According to r²SCAN, polar orthorhombic (Pca21) ZrO2 with Sn on 6.25% of the cation sites ((001) film at 0% biaxial strain, one quasi-random Zr30Sn2O64 cell, single domain, axis 1 the long one and 3 along the polarization as counted from fluorite) (remark: not checked against measurements) has an elastic tensor component C11 of 291 GPa, an elastic tensor component C22 of 374 GPa, an elastic tensor component C33 of 366 GPa, an elastic tensor component C23 of 114 GPa, an elastic tensor component C13 of 70 GPa and an elastic tensor component C12 of 107 GPa.

According to r²SCAN, O interstitial in amorphous In-Zn-O (In:Zn = 1:1) (charge -1, with O bonded to Zn at 2.03 Å, In at 2.23 Å, Zn at 2.31 Å, In at 2.41 Å) (remark: a learned potential made the glass) has a Bader charge on that O atom of -0.95 e.

At the r²SCAN level, an O atom (bonded to 2 Ga and 1 Zn; 3.59 Å from the defect) at an O vacancy (charge 0; the missing O was bonded to 1 In, 1 Ga and 1 Zn; nearest metals Ga at 1.7 Å, In at 1.8 Å, Zn at 1.9 Å, Ga at 3.7 Å and In at 4.0 Å) in amorphous In-Ga-Zn oxide (In:Ga:Zn = 1:2:1) (remark: such values missed their lab check; a learned potential made the glass) shows a ¹⁷O NMR quadrupolar coupling parameter C_Q of 4.96 MHz and an EFG asymmetry parameter η of 0.89.

According to LAK on r2SCAN geometries, an O atom (bonded to 2 In and 2 Ga; 3.16 Å from the defect) at an O vacancy (charge 0; the missing O was bonded to 1 In and 2 Ga; nearest metals In at 1.7 Å, Ga at 1.8 Å, Ga at 2.6 Å, Ga at 3.1 Å and In at 3.8 Å) in amorphous In-Ga-Zn oxide (In:Ga:Zn = 3:2:1) (remark: such values missed their lab check; a learned potential made the glass) has a ¹⁷O NMR quadrupolar coupling parameter C_Q of -2.10 MHz.

According to r2SCAN ΔSCF, an O atom (neighbours Zn at 1.83 Å (which has 3 O), Zn at 1.96 Å (4 O), Zn at 2.02 Å (4 O), In at 2.40 Å (6 O); 2.82 Å from the defect) at an O vacancy (charge +2; the missing O was bonded to 1 Ga and 3 Zn; nearest metals Zn at 2.2 Å, Ga at 2.2 Å, Zn at 2.2 Å, Zn at 2.6 Å and Ga at 3.2 Å) in amorphous multicomponent oxide with In, Ga and Zn cations in a mole ratio of 2:1:3 (remark: not checked against measurements; a learned potential made the glass; includes a lasting rearrangement of the glass; without the cell's charged background, about 0.2 eV higher per unit of positive charge) has an O 1s core-level binding energy shift relative to the O average in the defect-free film of 0.64 eV.

According to r²SCAN, C-substituted InN (P63mc, In-site dopant fraction 2.78%, dopant density 8.9×10²⁰ cm⁻³) (periodic array of neutral dopants, undoped r2SCAN lattice, site symmetry m, no SOC) (remark: the same calculation in HSE06 missed its lab check) has a cc component of the optical mass tensor for undoped host bands rigidly filled to the same electron density of 0.402 m₀ and an optical effective mass perpendicular to the c axis (undoped host, rigid bands, same electron concentration) of 0.440 m₀.

At the HSE06 at r2SCAN's lattice level, a Cd_Ga-Beᵢ pair in hexagonal gallium nitride (charge +1, C1 but nearly Cs symmetry, local vibrational mode: the highest of 7, mainly a stretch of N-Be) shows a mode frequency (harmonic) of 967 1/cm.

According to r2SCAN+rVV10, Re on In's site in zinc-blende InSb in F-43m has a Bader charge of the Re atom in charge state +1 of 0.04 e and a Bader charge of the Re atom in charge state 0 of 0.00 e.